{"formula": "CoWP", "sg": "Pnma", "case": "(001) surface, 13.4 Å film", "xc": "PBEsol", "surface energy [J/m2]": 2.83}
{"formula": "(101) ThCr2Si2-type Ru2BaAs2 surface", "case": "4.0 Å film", "xc": "PET-OMat-S (machine-learned potential)", "surface energy [J/m2]": 1.16}